compound	symmetry	method	mean electron mass [m_e]
ordered Hf<sub>0.75</sub>Zr<sub>0.25</sub>O<sub>2</sub>	No. 8	GGA-PBEsol	0.87